First-principles data

Cd3Mg3S4Te2 (No. 156), Bi_Te center (next to 1 Cd and 3 Mg), 1 in every 8 substituted / DFT (r2SCAN) (remark: doubtful: the moment doesn't fit the electron count, so bands are partly filled on this k-mesh) / net spin moment of the cell: 0.779 μB / largest spin moment on one atom: 0.274 μB
CdTlRbSe2 (No. 12), P_Se center (3-fold site), 1 in every 12 substituted / r2SCAN+D4 / net spin moment of the cell: 1 μB / largest spin moment on one atom: 0.379 μB
greenockite (cadmium monosulfide), Ti_Cd center, doped with 25% titanium / TASK / net spin moment of the cell: 2 μB / largest spin moment on one atom: 1.454 μB
thallium trichlorostannate (No. 148), In_Sn center, 1 in every 6 substituted / rVV10 / net spin moment of the cell: 1 μB / largest spin moment on one atom: 0.340 μB
TiAgScS4 (No. 74), Sb_Ti center, 1 in every 4 substituted / B3LYP (remark: doubtful: a missing or small moment may come from starting with too little spin, or none) / net spin moment of the cell: 0.000 μB / largest spin moment on one atom: 0.000 μB
PtS2O8 (No. 12), neutral Cu_i center, calculated in a cell of 33 atoms / r2SCAN+rVV10 / net spin moment of the cell: 1 μB / largest spin moment on one atom: 0.583 μB
AgNa4I5 (No. 166), neutral V_I center (site 2 of 3), calculated in a cell of 30 atoms / r2SCAN+rVV10 / net spin moment of the cell: 1 μB / largest spin moment on one atom: 0.033 μB
Mg2MoInO6 (R3), Li substituting for Mg (site 1 of 2), 1 in 8 / DFT (PBEsol) / net spin moment of the cell: 2.929 μB / largest spin moment on one atom: 0.469 μB
Zn5Cd3Se4Te4 (No. 8), Au_Cd center (site 1 of 3), 1 in every 9 substituted / SOGGA (remark: doubtful) / net spin moment of the cell: 0.497 μB / largest spin moment on one atom: 0.066 μB
Cs2Sb2Al2O7 (No. 164), Ba_Cs center, 1 in every 6 substituted / hybrid DFT (HSE06) (remark: doubtful: the k-mesh, or the interpolation on it, may be too coarse) / net spin moment of the cell: 0.000 μB / largest spin moment on one atom: 0.000 μB
Al4As3Sb (No. 24), Sn_Sb center, 1 in every 4 substituted / DFT (PBEsol) (remark: doubtful) / net spin moment of the cell: 0.174 μB / largest spin moment on one atom: 0.031 μB
Ga4Al3As7 (C2), neutral Ga vacancy (site 1 of 2), 28-atom cell / hybrid DFT (HSE06) (remark: doubtful) / net spin moment of the cell: 0.000 μB / largest spin moment on one atom: 0.000 μB
CaTi2O4-type magnesium chromite, F_O center (next to 3 Cr and 2 Mg), 1 in every 24 substituted / r2SCAN+rVV10 (remark: not the ground state) / net spin moment of the cell: 35.02 μB / largest spin moment on one atom: 2.511 μB
Ir3Co5 (I4/mmm), Cu substituting for Co (next to 8 Co and 4 Ir), 1 in 20 / DFT (PBEsol) (remark: doubtful: two programs disagree under PBEsol) / net spin moment of the cell: 26.38 μB
Ruddlesden–Popper Sn2Ba3O7, Fe_Sn center, 1 in every 4 substituted / DFT (r2SCAN) / net spin moment of the cell: 4 μB / largest spin moment on one atom: 3.295 μB
Al3InN4 (No. 65), Cd_In center, 1 in every 4 substituted / DFT (r2SCAN) (remark: doubtful) / net spin moment of the cell: 0.432 μB / largest spin moment on one atom: 0.052 μB
Ni4BaO8 (No. 166), B_O center (site 1 of 2), 1 in every 16 substituted / hybrid DFT (HSE06) / net spin moment of the cell: 9 μB / largest spin moment on one atom: 1.650 μB
calcium monoaluminate (No. 11), Rh_Ca center, 1 in every 4 substituted / TM / net spin moment of the cell: 3.001 μB / largest spin moment on one atom: 2.299 μB
MgSn3O4, neutral Mg vacancy in a sheet, 32-atom cell / DFT (r2SCAN) / net spin moment of the cell: 2 μB / largest spin moment on one atom: 0.108 μB
Li8N2Te (No. 109), Bi_Te center, 1 in every 4 substituted / r2SCAN+D3(BJ)-ATM (remark: doubtful: the moment doesn't fit the electron count, so bands are partly filled on this k-mesh) / net spin moment of the cell: 0.669 μB / largest spin moment on one atom: 0.096 μB
Ti4Co7Ge6 (Im-3m), Sn substituting for Co (6-fold site), 1 in 14 / DFT (r2SCAN) (remark: doubtful) / net spin moment of the cell: 18.2 μB
rock-salt aluminium nitride, Mo_Al center, 1 in every 27 substituted / DFT (PBEsol) / net spin moment of the cell: 3 μB / largest spin moment on one atom: 1.628 μB
WCo6Mn6Ge5 (No. 189), dopants on mutually distant sites / HISS (remark: doubtful: the cell, or its vacuum, may be too small for this result) / net spin moment of the cell: 54.52 μB
chalcopyrite zinc silicon nitride, Li_Zn center, 1 in every 8 substituted / DFT (PBEsol) / net spin moment of the cell: 0.994 μB / largest spin moment on one atom: 0.109 μB